DFT results

Crystal	Case	Method	Zero-point energy correction [eV]
gaseous Zn(allyl)2⁺	doublet, cation of: bis(allyl)zinc	ωB97X-D3(BJ)	3.806